Computed values

In the lab, In0.5Al0.5N (alloy, wurtzite, P63mc) shows an optical gap of 2.56 eV (film, sputtered on sapphire, degenerate n-type 10^20-10^21 cm-3, Burstein-Moss shifted). When ordered In0.5Al0.5N in No. 166 is calculated with r²SCAN0, the calculated band gap is 4.2 eV.